Simulation summary

compound, symmetry, case, theory, remark, result
amorphous oxide of In and Ga in the atomic ratio 2:1, -, "O atom (of a hydroxyl; neighbours Ga at 1.86 Å (which has 5 O), Ga at 1.96 Å (6 O); H at 1.014 Å; 1.01 Å from the defect) at an O vacancy holding two H (charge +2; as one H on metal and a hydroxyl; the missing O was bonded to 1 In and 2 Ga; nearest metals Ga at 1.8 Å, Ga at 2.0 Å, In at 2.6 Å, In at 3.3 Å and In at 3.3 Å)", LAK ΔSCF on r2SCAN geometries, "a learned potential made the glass; includes a lasting rearrangement of the glass; without the cell's charged background, about 0.2 eV higher per unit of positive charge", core-level O 1s binding-energy shift (relative to its element's mean in the defect-free film) 1.40 eV
amorphous In-Ga oxide (In:Ga = 1:5), -, "O atom (neighbours Ga at 1.87 Å (which has 5 O), Ga at 1.97 Å (4 O), In at 2.03 Å (6 O); 3.56 Å from the defect) at an O vacancy (charge 0; the missing O was bonded to 4 Ga; nearest metals Ga at 1.9 Å, Ga at 1.9 Å, Ga at 2.4 Å, Ga at 2.8 Å and Ga at 3.1 Å)", HSE06 ΔSCF on r2SCAN geometries, not checked against measurements; a learned potential made the glass; includes a lasting rearrangement of the glass, core-level O 1s binding-energy shift (relative to its element's mean in the defect-free film) -0.82 eV
amorphous phase of In-Ga-Zn-O with 2:3:1 cation stoichiometry, -, "O atom (neighbours Ga at 1.86 Å (which has 4 O), Zn at 2.15 Å (5 O), In at 2.19 Å (5 O), In at 2.23 Å (6 O); 3.33 Å from the defect) at an O vacancy (charge 0; the missing O was bonded to 2 In and 2 Ga; nearest metals Ga at 1.7 Å, In at 1.9 Å, Ga at 2.6 Å, In at 2.7 Å and Ga at 3.6 Å)", LAK ΔSCF on r2SCAN geometries, not checked against measurements; a learned potential made the glass, core-level O 1s binding-energy shift (relative to its element's mean in the defect-free film) -0.61 eV
Si(001)/SiO2/HfO2 structure with lanthanum incorporated in the gate dielectric, -, added O atom (bonded to 1 H at 0.96 Å and 1 Si at 1.63 Å with an angle of 123°; 0.9 Å into the amorphous SiO2 from the Si/SiO2 interface at the channel's lower face) at a Si dangling bond (backed by two Si and one O) with added OH (charge 0; 0.7 Å into the amorphous SiO2 from the Si/SiO2 interface at the channel's lower face) in a stack, r2SCAN ΔSCF on HSE06 geometries, atoms' shifts narrowly missed their lab check; one small model of the interface, core-level O 1s binding-energy shift (relative to the mean line inside the amorphous SiO2 on the channel's upper face without the defect) -0.53 eV
glassy Ga2O3, -, "O atom (of a hydroxyl; neighbours Ga at 1.89 Å (which has 4 O), Ga at 1.92 Å (4 O); H at 0.973 Å; 0.97 Å from the defect) at interstitial H (charge +1; as a hydroxyl; nearest metals Ga at 2.4 Å, Ga at 2.5 Å, Ga at 2.7 Å, Ga at 3.0 Å and Ga at 3.5 Å)", HSE06 ΔSCF on r2SCAN geometries, "a learned potential made the glass; includes a lasting rearrangement of the glass; without the cell's charged background, about 0.2 eV higher per unit of positive charge", core-level O 1s binding-energy shift (relative to its element's mean in the defect-free film) 1.67 eV
monoclinic hafnium dioxide, -, "(Cu_i–Al_Hf) defect complex, charge 0, atom: O with 1 Al at 2.04 Å, 1 Cu at 2.10 Å and 2 Hf at 2.11 to 2.23 Å, 2.0 Å from the defect", PBEsol ΔSCF on r2SCAN geometries, such values missed their lab check, core-level O 1s binding-energy shift (relative to the same site in the perfect crystal) 0.00 eV; core-level O 1s binding-energy shift (relative to the mean over O's sites in the perfect crystal) -0.23 eV
amorphous phase of In-Ga-Zn-O with 4:1:1 cation stoichiometry, -, "O atom (neighbours Ga at 1.92 Å (which has 5 O), Ga at 1.95 Å (3 O), In at 2.19 Å (6 O), In at 2.28 Å (6 O); 3.08 Å from the defect) at an O vacancy with one H 3.2 Å away (charge -1; as H on metal; the missing O was bonded to 2 In, 1 Ga and 1 Zn; the metals nearest to the vacant site are Ga at 1.5 Å, In at 1.9 Å, In at 2.1 Å, Ga at 3.7 Å and In at 3.8 Å)", LAK ΔSCF on r2SCAN geometries, "not checked against measurements; a learned potential made the glass; it may ionize in a larger cell; metals trap two of the electrons, and in HSE06 such forms are almost never as stable as charge +1; includes a lasting rearrangement of the glass; without the cell's charged background, about 0.2 eV higher per unit of positive charge", core-level O 1s binding-energy shift (relative to its element's mean in the defect-free film) 0.68 eV
amorphous phase of In-Ga-Zn-O with 1:3:6 cation stoichiometry, -, "O atom (neighbours Ga at 1.90 Å (which has 4 O), Zn at 1.97 Å (4 O), Zn at 2.02 Å (4 O), Zn at 2.09 Å (4 O); 1.88 Å from the defect) at an O vacancy (charge +2; the missing O was bonded to 1 Ga and 2 Zn; nearest metals Zn at 1.8 Å, Ga at 2.4 Å, Zn at 2.5 Å, Zn at 2.7 Å and Ga at 2.8 Å)", r2SCAN ΔSCF, "not checked against measurements; a learned potential made the glass; includes a lasting rearrangement of the glass; without the cell's charged background, about 0.2 eV higher per unit of positive charge", core-level O 1s binding-energy shift (relative to its element's mean in the defect-free film) 1.04 eV
(2×2) phase of fcc-site O on Ir(111) at 1/4 ML coverage, -, "O atom (in C3CoNO4; bonded to C; O-C 1.17 Å) of reacted Co(CO)3(NO) (split into C2CoNO3 (on Ir) and CO (on Ir and O)), coverage 0.98 × 10¹⁴ cm⁻²", PBEsol ΔSCF on r2SCAN+rVV10 geometries, not checked against measurements; other products may be lower, "core-level O 1s binding-energy shift (relative to O bonded to C in gaseous Co(CO)3(NO), after adding the adsorbate-free surface's work function) -3.25 eV"
amorphous In-Ga-Zn oxide (In:Ga:Zn = 1:4:1), -, "O atom (of a hydroxyl; neighbours Zn at 1.96 Å (which has 4 O), Ga at 2.12 Å (5 O), In at 2.52 Å (6 O); H at 0.961 Å; 0.96 Å from the defect) at interstitial H (charge -1; as a hydroxyl; nearest metals Ga at 2.4 Å, Zn at 2.4 Å, Ga at 2.5 Å, Ga at 2.5 Å and In at 2.8 Å)", r2SCAN ΔSCF, "a learned potential made the glass; metals trap two of the electrons, and in HSE06 such forms are almost never as stable as charge +1; without the cell's charged background, about 0.2 eV higher per unit of positive charge", core-level O 1s binding-energy shift (relative to its element's mean in the defect-free film) 0.41 eV
clean Al(111) surface, -, "O atom (bonded to C and Si; O-C 1.47 Å, O-Si 1.66 Å) of intact adsorbed Si(OEt)4, coverage 0.91 × 10¹⁴ cm⁻²", RPBE ΔSCF on r2SCAN+rVV10 geometries, not checked against measurements; the hole is probably overscreened in this small cell, "core-level O 1s binding-energy shift (relative to O bonded to C and Si in gaseous Si(OEt)4, after adding the adsorbate-free surface's work function) -0.01 eV"
amorphous oxide of Ga and Zn in the atomic ratio 5:1, -, "O atom (neighbours Ga at 1.89 Å (which has 5 O), Ga at 2.00 Å (5 O), Zn at 2.06 Å (5 O), Ga at 2.07 Å (5 O); 3.49 Å from the defect) at interstitial H (charge -1; as H on metal; nearest metals Ga at 1.6 Å, Ga at 2.7 Å, Ga at 3.2 Å, Ga at 3.2 Å and Zn at 3.4 Å)", r2SCAN ΔSCF, "not checked against measurements; a learned potential made the glass; usually not the lowest form at this charge; includes a lasting rearrangement of the glass; without the cell's charged background, about 0.2 eV higher per unit of positive charge", core-level O 1s binding-energy shift (relative to its element's mean in the defect-free film) -0.73 eV
amorphous phase of In-Ga-Zn-O with 3:1:1 cation stoichiometry, -, "O atom (neighbours Zn at 1.84 Å (which has 4 O), Ga at 1.87 Å (4 O), In at 2.16 Å (6 O); 2.16 Å from the defect) at an O vacancy (charge +2; the missing O was bonded to 1 In, 1 Ga and 1 Zn; nearest metals In at 2.1 Å, Ga at 2.1 Å, Zn at 2.4 Å, In at 3.2 Å and Ga at 3.3 Å)", r2SCAN ΔSCF, "not checked against measurements; a learned potential made the glass; without the cell's charged background, about 0.2 eV higher per unit of positive charge", core-level O 1s binding-energy shift (relative to its element's mean in the defect-free film) 0.28 eV
AlN(0001) with NH3 adsorbed on a quarter of the first-layer Al atoms and NH2 on all the others, -, "O atom (in CO2; bonded to C, and to Al of the surface) of reacted CO2 (turned into CH2NO2 (with NH2 from the slab, on Al)), coverage 1.00 × 10¹⁴ cm⁻²", PBEsol ΔSCF on r2SCAN+rVV10 geometries, not checked against measurements; the slab has an unscreened polarization field; other products may be lower, core-level O 1s binding-energy shift (relative to O bonded to C in gaseous CO2) -5.28 eV
amorphous oxide of In and Zn in the atomic ratio 1:1, -, "O atom (neighbours Zn at 1.93 Å (which has 4 O), In at 2.03 Å (4 O), Zn at 2.05 Å (5 O), Zn at 2.08 Å (4 O); 2.42 Å from the defect) at an O vacancy (charge +2; the missing O was bonded to 2 In and 2 Zn; nearest metals In at 2.4 Å, In at 2.7 Å, Zn at 2.7 Å, Zn at 2.7 Å and Zn at 2.7 Å)", r2SCAN ΔSCF, "not checked against measurements; a learned potential made the glass; without the cell's charged background, about 0.2 eV higher per unit of positive charge", core-level O 1s binding-energy shift (relative to its element's mean in the defect-free film) 0.70 eV
bilayer of a-HfO2 on top of a-In2O3, -, O atom (bonded to 3 Hf at 2.06 to 2.40 Å; 1.9 Å from the defect's centre; 1.6 Å into the amorphous HfO2 from the interface) at an O vacancy (charge +2; at the interface) in a stack, r2SCAN ΔSCF on HSE06 geometries, atoms' shifts narrowly missed their lab check; one small model of the interface; includes a wider rearrangement of the stack, core-level O 1s binding-energy shift (relative to the same atom without the defect) 0.82 eV
bilayer of a-Al2O3 on top of a-SiO2, -, O atom (bonded to 2 Si at 1.61 to 1.62 Å with an angle of 150°; 2.3 Å from the defect's centre; 6.5 Å into the amorphous SiO2 from the other interface) at an O vacancy (charge +1; spin moment 1 μB; 5.9 Å into the amorphous SiO2 from the interface) in a stack, HSE06 ΔSCF, atoms' shifts narrowly missed their lab check; one small model of the interface; the mean of any spin-split line, core-level O 1s binding-energy shift (relative to the same atom without the defect) 0.72 eV
amorphous phase of In-Ga-Zn-O with 3:1:2 cation stoichiometry, -, "O atom (neighbours Ga at 1.83 Å (which has 4 O), In at 2.11 Å (5 O), Zn at 2.18 Å (4 O), In at 2.33 Å (6 O); 1.65 Å from the defect) at an O vacancy (charge +2; the missing O was bonded to 1 In, 2 Ga and 1 Zn; nearest metals Zn at 2.2 Å, Ga at 2.3 Å, Ga at 2.4 Å, In at 2.5 Å and Zn at 3.4 Å)", HSE06 ΔSCF on r2SCAN geometries, "not checked against measurements; a learned potential made the glass; without the cell's charged background, about 0.2 eV higher per unit of positive charge", core-level O 1s binding-energy shift (relative to its element's mean in the defect-free film) 0.76 eV
amorphous phase of In-Ga-Zn-O with 3:2:1 cation stoichiometry, -, "O atom (neighbours Ga at 1.84 Å (which has 5 O), In at 2.03 Å (5 O), In at 2.15 Å (6 O)), melt-quench model no. 4, without defects", LAK ΔSCF on r2SCAN geometries, not checked against measurements; a learned potential made the glass, core-level O 1s binding-energy shift (relative to its element's mean in the defect-free film) -0.14 eV
HfZrO4 (HZO), Pc, "(W_Hf–Sc_Hf) defect complex, polar orthorhombic phase, Hf and Zr in alternate (001) planes, charge +1, atom: O with 1 W at 1.81 Å, 1 Zr at 2.36 Å and 1 Sc at 2.38 Å, 1.8 Å from the defect", HSE06 ΔSCF on r2SCAN geometries, such values missed their lab check, core-level O 1s binding-energy shift (relative to the same site in the perfect crystal) 1.18 eV; core-level O 1s binding-energy shift (relative to the mean over O's sites in the perfect crystal) 0.94 eV
amorphous In-Ga oxide (In:Ga = 1:2), -, "O atom (neighbours Ga at 1.83 Å (which has 4 O), Ga at 1.85 Å (4 O), In at 2.09 Å (6 O); 3.5 Å from the defect) at an O vacancy (charge +2; the missing O was bonded to 1 In and 2 Ga; nearest metals In at 2.4 Å, Ga at 2.5 Å, Ga at 2.6 Å, Ga at 2.8 Å and Ga at 3.2 Å)", r2SCAN ΔSCF, "not checked against measurements; a learned potential made the glass; includes a lasting rearrangement of the glass; without the cell's charged background, about 0.2 eV higher per unit of positive charge", core-level O 1s binding-energy shift (relative to its element's mean in the defect-free film) 0.06 eV
m-zirconium oxide, -, "(C_O–Al_Zr) defect complex, charge +3, on the O site with 3 Zr at 2.05 to 2.16 Å, atom: O with 1 C at 1.27 Å and 2 Zr at 2.18 to 2.37 Å, 1.3 Å from the defect", PBEsol ΔSCF on r2SCAN geometries, such values missed their lab check, core-level O 1s binding-energy shift (relative to the same site in the perfect crystal) 3.24 eV; core-level O 1s binding-energy shift (relative to the mean over O's sites in the perfect crystal) 3.01 eV
bilayer of a-HfO2 on top of a-SiO2, -, O atom (bonded to 1 Si at 1.63 Å and 2 Hf at 2.15 to 2.17 Å; 4.7 Å from the defect's centre; 0.2 Å into the amorphous SiO2 from the interface) at an O vacancy with added 2 F (charge 0; 0.8 Å into the amorphous HfO2 from the interface) in a stack, HSE06 ΔSCF, atoms' shifts narrowly missed their lab check; one small model of the interface; includes a wider rearrangement of the stack, core-level O 1s binding-energy shift (relative to the same atom without the defect) 0.85 eV
amorphous SiO2 on amorphous InGaZnO4 (model 2), -, "O atom (bonded to 2 Ga at 1.90 to 1.94 Å, 1 In at 2.17 Å and 1 Zn at 2.28 Å; 2.9 Å from the defect's centre; 1.7 Å into the amorphous InGaZnO4 from the interface) at an O vacancy with added N (charge -1; 2.2 Å into the amorphous InGaZnO4 from the interface) in a stack", PBEsol ΔSCF on HSE06 geometries, atoms' shifts narrowly missed their lab check; one small model of the interface; includes a wider rearrangement of the stack, core-level O 1s binding-energy shift (relative to the same atom without the defect) -0.61 eV; initial-state part of the O 1s shift (relative to the same atom without the defect) -0.54 eV; final-state (screening) part of the O 1s shift (relative to the same atom without the defect) -0.07 eV
rhombohedral lanthanum aluminum oxide, -, "(Si_Al–Ca_La) defect complex, charge 0, atom: O with 1 Si at 1.80 Å, 1 Al at 1.98 Å, 3 La at 2.52 to 2.84 Å and 1 Ca at 2.72 Å, 1.8 Å from the defect", PBEsol ΔSCF on r2SCAN geometries, such values missed their lab check, core-level O 1s binding-energy shift (relative to the perfect crystal) 0.32 eV
Mo(110)/m-HfO2(010)/Mo(110) stack with 5.6 extra O atoms per nm², -, O atom (bonded to 1 Hf at 1.97 Å and 2 Mo at 2.00 to 2.08 Å; 4.1 Å from the defect's centre; 1.2 Å outside the electrode's outer plane) at Al on Hf's site (3.3 Å into the monoclinic HfO2(010) from the electrode's outer plane) in a stack, LAK ΔSCF on r2SCAN geometries, atoms' shifts narrowly missed their lab check; one small model of the interface; atoms move off their sites; the shift's zero is unsure by a few tenths of an eV, core-level O 1s binding-energy shift (relative to the mean line 3 to 5.5 Å from the metal in the monoclinic HfO2(010) without the defect) -0.28 eV
amorphous oxide of In and Ga in the atomic ratio 1:1, -, "O atom (neighbours Ga at 1.92 Å (which has 6 O), In at 2.03 Å (4 O), In at 2.20 Å (6 O); 3.03 Å from the defect) at an O vacancy (charge 0; the missing O was bonded to 1 In and 2 Ga; nearest metals In at 1.3 Å, Ga at 1.6 Å, In at 3.5 Å, Ga at 3.5 Å and Ga at 3.5 Å)", HSE06 ΔSCF on r2SCAN geometries, not checked against measurements; a learned potential made the glass; includes a lasting rearrangement of the glass, core-level O 1s binding-energy shift (relative to its element's mean in the defect-free film) -0.43 eV
SiO2 on Si(001) (model 2), -, O atom (bonded to 2 Si at 1.62 to 1.64 Å with an angle of 133°; 2.6 Å from the defect's centre; 1.5 Å into the amorphous SiO2 from the interface) at interstitial H (charge 0; spin moment 1 μB; 0.1 Å into the Si from the interface) in a stack, HSE06 ΔSCF, atoms' shifts narrowly missed their lab check; one small model of the interface; the mean of any spin-split line, core-level O 1s binding-energy shift (relative to the same atom without the defect) 0.16 eV
amorphous oxide of In and Zn in the atomic ratio 1:3, -, "O atom (neighbours Zn at 1.92 Å (which has 4 O), Zn at 1.94 Å (4 O), In at 2.08 Å (5 O), Zn at 2.08 Å (4 O); 2.96 Å from the defect) at an O vacancy holding one H (charge +1; as H on metal; the missing O was bonded to 1 In and 3 Zn; nearest metals Zn at 1.8 Å, In at 2.1 Å, Zn at 2.5 Å, Zn at 2.6 Å and Zn at 2.9 Å)", LAK ΔSCF on r2SCAN geometries, "not checked against measurements; a learned potential made the glass; without the cell's charged background, about 0.2 eV higher per unit of positive charge", core-level O 1s binding-energy shift (relative to its element's mean in the defect-free film) 0.50 eV
"bare Ge(100), with buckled dimers (p(2×2))", -, "O atom (bonded to C, and to Ge of the surface) of intact adsorbed CF3COOH, coverage 0.78 per nm²", r2SCAN ΔSCF on r2SCAN+rVV10 geometries, not checked against measurements, core-level O 1s binding-energy shift (relative to O bonded to C in gaseous CF3COOH) -3.77 eV; initial-state part of the O 1s shift (relative to O bonded to C in gaseous CF3COOH) -0.58 eV; final-state (screening) part of the O 1s shift (relative to O bonded to C in gaseous CF3COOH) -3.19 eV
MgO (magnesia), -, "(H_i–Ga_Mg) defect complex, charge -2, atom: O with 5 Mg at 1.90 to 2.24 Å and 1 Ga at 2.32 Å, 2.1 Å from the defect", r2SCAN ΔSCF, such values missed their lab check, core-level O 1s binding-energy shift (relative to the perfect crystal) -2.06 eV; initial-state part of the O 1s shift (relative to the perfect crystal) -1.66 eV; final-state (screening) part of the O 1s shift (relative to the perfect crystal) -0.40 eV
alpha-quartz SiO2, P3221, "Hf on Si's site next to interstitial K, charge +1, atom: O with 1 Si at 1.62 Å, 1 Hf at 1.97 Å and 1 K at 2.58 Å, 2.0 Å from the defect", PBEsol ΔSCF on r2SCAN geometries, such values missed their lab check, core-level O 1s binding-energy shift (relative to the perfect crystal) 0.10 eV